First-principles data

## the gas-phase dissociative electron attachment e⁻ + SnH(OMe)2 → Sn(OMe)2⁻ + H
CCSD(T)//ωB97X-D3(BJ) results
remark: not checked against measurements
0 K thermochemical limit for the reaction: 0.19 eV

## the gas-phase dissociative ionization e⁻ + AlMe2(OSiMe3) → AlMe2⁺ + OSiMe3 + 2 e⁻
PBE0-D3(BJ)//ωB97X-D3(BJ) results
remark: not checked against measurements
0 K thermochemical limit for the reaction: 11.80 eV

## gas-phase ion-pair formation e⁻ + SiCl3(NMe2) → SiCl2(NMe2)⁺ + Cl⁻ + e⁻
r2SCAN-D4//ωB97X-D3(BJ) results
remark: not checked against measurements
0 K thermochemical limit for the reaction: 7.76 eV

## electron ionization of gaseous HfCl$_2$(OH)$_2$ with neutral loss of HfCl$_2$(OH) to leave OH⁺ and 2 free electrons
CCSD(T)//ωB97X-D3(BJ) results
remark: not checked against measurements
0 K thermochemical limit for the reaction: 18.68 eV